Calculated properties

We ran DFT (PBEsol) on BiVSr₃O₈ in No. 160 and found that its formation energy is -2.32 eV/atom.
When Ti₂W₃Ta₂ in No. 166 is calculated with BEEF-vdW, the formation energy is 0.01 eV/atom.